DFT results

Q: What does PBEsol ΔSCF on r²SCAN+rVV10 geometries give for a surface Cu atom (bonded to 2 O, and to Cl of the adsorbate; 0.5 Å below the adsorbate-free surface's top heavy atom) beside reacted Si2Cl6 (split into Cl4Si2 (on Cu and O) and 2 × Cl (on Cu)) on pristine Cu2O(111) (coverage 0.81 per nm²) (remark: its lab check passed, but had no case like this; another termination may be more stable; the surface is metastable, as it has a lower form; other products may be lower; less sure, as electrons probably drifted into a level that the hole pulls down; less sure for a transition metal in a compound)?
A: The core-level Cu 2p3/2 binding-energy shift (relative to the substrate's own line) is -0.42 eV.